Simulation summary

crystal & symmetry & method & plasma frequency [eV] & r.m.s. Fermi speed [×10⁵ m/s] & λ × ρ$_{0}$ [×10⁻¹⁶ Ω m²] & lowest plasma frequency ω$_{p}$ [eV] & maximum plasma frequency [eV] & ρλ along the most favorable axis [×10⁻¹⁶ Ω m²] \\
\hline
CoNi$_{2}$Rh$_{9}$ & P4/mmm & r2SCAN meta-GGA & 6.48 & 4.87 & 6.27 & 6.33 & 6.56 & 6.10 \\